Compound; Space group; System; Functional; Energy of substitution [eV]
magnesium yttrium aluminum nitride MgY2AlN; P4/mmm; oxygen dopant on a nitrogen site, 1/8 substitution; DFT (PBEsol); -2.51